DFT results

Within HSE06 hybrid DFT, a substitutional N impurity at the O site (2-fold site) in tetragonal WBi2O6 in P42/mnm (site fraction 1/24) (remark: doubtful: it includes the strain energy of another functional's geometry) is found to have a substitution energy of 4.72 eV.
A substitutional Ti impurity at the Ta site in hexagonal NbTa2N3 in P63/mmc (site fraction 1/16) was studied in mBEEF (remark: doubtful: it includes the strain energy of another functional's geometry), where its substitution energy equals -1.17 eV.
A substitutional Sn impurity at the Ga site (site 3 of 4) in monoclinic Ga4InP4As in Cm (site fraction 1/12) was studied in PET-OMat-S (machine-learned potential), where its substitution energy equals 1.04 eV.
Te substituting for Br (4-fold site) in CsLi2Br3 in P-4m2 (1 in 24) was studied in r2SCAN meta-GGA, where its substitution energy equals 3.27 eV.
Within r2SCAN meta-GGA, a substitutional Au impurity at the Cd site in monoclinic InCdAgSe3 in Cm (site fraction 1/6) (remark: doubtful) is found to have a substitution energy of 1.95 eV.
Si substituting for Be in zinc-blende BeSe in F-43m (1 in 27) was studied in TM (remark: doubtful: it includes the strain energy of another functional's geometry), where its substitution energy equals 4.20 eV.
Within r2SCAN meta-GGA, a substitutional Fe impurity at the Mn site in orthorhombic HgMnCd2Te4 in Pmm2 (site fraction 1/4) is found to have a substitution energy of 1.36 eV.
Be substituting for Si in chalcopyrite ZnSiAs2 in I-42d (1 in 8) was studied in PET-OMat-S (machine-learned potential), where its substitution energy equals 0.64 eV.
A substitutional Sr impurity at the Ca site in tetragonal AgCaAsO4 in I-4 (site fraction 1/4) was studied in r2SCAN meta-GGA, where its substitution energy equals 0.10 eV.
A substitutional Bi impurity at the Si site (site 4 of 4) in monoclinic Pd3CoSi4 in Pm (site fraction 1/16) was studied in r2SCAN meta-GGA, where its substitution energy equals 2.19 eV.
A substitutional Sn impurity at the Ga site in cubic GaRh7 in Fm-3m (site fraction 1/4) was studied in optB86b-vdW, where its substitution energy equals 0.23 eV.
A substitutional Cu impurity at the Co site in cubic NiCoAs in F-43m (site fraction 1/8) was studied in DFT (PBEsol), where its substitution energy equals 0.74 eV.
A substitutional Pd impurity at the Rh site (site 1 of 3) in monoclinic Rh3Ir3Sc2B4 in P2/m (site fraction 1/6) was studied in SOGGA11, where its substitution energy equals 0.46 eV.
Within HSE06 hybrid DFT, Se substituting for I in a sheet of SrHI (1 in 8) is found to have a substitution energy of 1.87 eV.
A substitutional Ge impurity at the C site (next to 1 Si, 2 Ti and 1 W) in monoclinic Ti2WSiC4 in Pm (site fraction 1/16) was studied in PET-OMat-S (machine-learned potential), where its substitution energy equals 1.93 eV.
Within PET-MAD-S 1.6 (machine-learned potential), Cd substituting for In in PdAu4In2 in Cmmm (1 in 8) is found to have a substitution energy of 0.05 eV.
Within DFT (PBEsol), a substitutional Pd impurity at the Rh site (next to 11 Nb and 3 Rh) in orthorhombic Rh3Nb13 in Amm2 (site fraction 1/6) is found to have a substitution energy of 0.41 eV.
Ti substituting for Nb (site 1 of 6) in Nb4AsP3 in Pmm2 (1 in 16) was studied in r2SCAN meta-GGA, where its substitution energy equals -0.06 eV.
Within DFT (PBEsol), a substitutional Pb impurity at the Sr site (site 2 of 2) in orthorhombic Sr4Ba3O7 in Immm (site fraction 1/8) is found to have a substitution energy of 3.29 eV.
Within DFT-LDA, a substitutional Ir impurity at the Al site (next to 1 N) in rhombohedral Al6C3N2 in R-3m (site fraction 1/24) (remark: doubtful: it includes the strain energy of another functional's geometry) is found to have a substitution energy of 3.84 eV.
Within HSE06 hybrid DFT, a substitutional Bi impurity at the Te site (next to 1 Ag and 2 In) in tetragonal AlIn4AgTe8 in P-42m (site fraction 1/16) (remark: doubtful: it includes the strain energy of another functional's geometry) is found to have a substitution energy of 1.29 eV.
Within SCAN+rVV10, Bi substituting for Te (site 1 of 3) in a sheet of Pt4S2Se3Te3 (1 in 6) (remark: doubtful: it includes the strain energy of another functional's geometry) is found to have a substitution energy of 0.43 eV.
Cu substituting for Ag (site 2 of 3) in PtAg5 in P-6m2 (1 in 20) was studied in MS0 (remark: doubtful: it includes the strain energy of another functional's geometry), where its substitution energy equals 0.30 eV.
Ba substituting for La in Ca3LaPd4 in P4/mmm (1 in 4) was studied in r²SCAN+SOC (remark: doubtful: it includes the strain energy of another functional's geometry), where its substitution energy equals 0.86 eV.
A substitutional Ba impurity at the Sr site (site 1 of 2) in hexagonal AuSrP in P-6m2 (site fraction 1/12) was studied in PET-OMat-S (machine-learned potential), where its substitution energy equals 0.17 eV.
Within HSE06 hybrid DFT, a substitutional Cu impurity at the Zn site in chalcopyrite ZnGeP2 in I-42d (site fraction 1/10) (remark: doubtful: it includes the strain energy of another functional's geometry) is found to have a substitution energy of 1.37 eV.
Within DFT (PBEsol), a substitutional Co impurity at the Ir site in rhombohedral Al2IrLa in R3m (site fraction 1/16) is found to have a substitution energy of 1.29 eV.
Within r²SCAN+D3(BJ), a substitutional Ge impurity at the In site (site 1 of 4) in triclinic AlIn2As3 in P1 (site fraction 1/12) (remark: doubtful: it includes the strain energy of another functional's geometry) is found to have a substitution energy of 1.48 eV.
A substitutional Hf impurity at the La site in rhombohedral ZnLaSbS in R-3m (site fraction 1/8) was studied in AM05 (remark: doubtful: it includes the strain energy of another functional's geometry), where its substitution energy equals 2.39 eV.
Au substituting for Rh in Mg2RhSn in P63/mmc (1 in 8) was studied in MACE-MPA-0 (machine-learned potential), where its substitution energy equals 0.52 eV.
Within DFT (PBEsol), a substitutional Sn impurity at the Al site in hexagonal AlZnMg6 in P-6m2 (site fraction 1/6) is found to have a substitution energy of -0.48 eV.
A substitutional Sn impurity at the Pb site in trigonal Pb2Ti6O in P-3m1 (site fraction 1/6) was studied in rMS-RPBEl (remark: doubtful: it includes the strain energy of another functional's geometry), where its substitution energy equals -0.88 eV.